Calculated properties

Calculations on D019 WCo3 in P63/mmc (-3% biaxial strain in the (0001) plane, other dimensions held) with DFT (PBEsol) yield a net magnetic moment μ of 0.13 μ_B/atom. With r2SCAN meta-GGA, we obtain for Co4AlIn2Ge in Pmmm a lattice parameter a of 3.002 angstrom, a unit-cell parameter b of 4.223 angstrom, a c of 8.464 angstrom, a ρ of 8.742 g/cm³, a mean nearest-neighbour distance of 2.538 angstrom and a shortest Co nearest-neighbour distance of 2.480 angstrom. Calculations on MoSTe in C2/m (on the lattice of HfSTe) with r2SCAN+rVV10 yield a mean nearest-neighbour distance of 2.580 angstrom and a first-shell ⟨d⟩ at the Mo site of 2.485 angstrom. Calculations on ZrZnGa2 in P4/mmm with HSE06 hybrid DFT yield a B<sub>0</sub> of 109 GPa.